First-principles data

Crystal  Space group  System  Theory  Cubic forces at classical thermal displacements percent of harmonic  Four phonon percent of heat carrying phonons scattering  Tunnelling percent of conductivity
Ca2HfO4  Pbca  at 600 K  DFT (r2SCAN)  21  11  26